| formula | symmetry | functional | remark | ΔH_mix relative to FeSi (Pm-3m) and FeTi (Pm-3m) [meV per atom] |
|---|---|---|---|---|
| trigonal TiFe3Si2 | P-3m1, No. 164 | rSCAN | doubtful: it includes the strain energy of another functional's geometry | -199.8 |